## WSe3 (tungsten triselenide) (space group P4/ncc, No. 130)
GGA-PBE results
remark: doubtful
unit-cell edge length c: 13.48 Å

## PtNiSi2 (space group P4mm), +1% uniaxial strain along [100]
r2SCAN meta-GGA results
unit-cell edge length c: 4.828 Å
mass density: 9.828 g/cc
nearest-neighbor distance averaged over all atoms: 2.346 Å
shortest Ni–neighbor distance in the first coordination shell: 2.295 Å
longest Ni bond length in the first coordination shell: 2.833 Å
avg. transverse strain εT: -0.381 %

## Ga2AlPAs2 (space group I-4m2, No. 119), -0.75% uniaxial strain along [100]
GGA-PBEsol results
unit-cell edge length c: 16.84 Å
mass density: 4.412 g/cc
nearest-neighbor distance averaged over all atoms: 2.407 Å
shortest P–neighbor distance in the first coordination shell: 2.374 Å
longest P bond length in the first coordination shell: 2.380 Å
avg. transverse strain εT: 0.181 %

## TlInSSe (space group P4/mmm, No. 123), +3.6% biaxial strain in the (100) plane
GGA-PBE results
unit-cell edge length c: 6.059 Å
mass density: 6.747 g/cc
nearest-neighbor distance averaged over all atoms: 2.960 Å
shortest Se–neighbor distance in the first coordination shell: 2.960 Å
longest Se bond length in the first coordination shell: 3.029 Å
relative change in the (100) interplanar spacing: -3.449 %